Computed values

Cd₃Pb₂O₇ in Cmc2₁, #36
functional: r2SCANh
calculated Eg (direct): 0.77 eV
theoretical density: 8.84 g/cc
decomposition energy ΔEd (compound minus competing phases): 30 meV atom⁻¹